Calculated properties

a single Cu adatom at an A-type step on Cu(111) with 50% Bi in the edge row, at every other site was studied in transition-state theory on PBEsol with r2SCAN+rVV10's prefactor (remark: the same calculation in r2SCAN+rVV10 missed its lab check on barriers; the adatom is metastable, as it's lower once it enters or rearranges the surface; the added element's arrangement is assumed), where its single-path hop rate of a step-attached adatom along the step foot at 25 °C equals 1.2e+08 s⁻¹, its single-path hop rate of a step-attached adatom along the step foot at 100 °C equals 9.1e+08 s⁻¹, its single-path hop rate of a step-attached adatom along the step foot at 250 °C equals 9.4e+09 s⁻¹ and its single-path hop rate of a step-attached adatom along the step foot at 400 °C equals 3.4e+10 s⁻¹.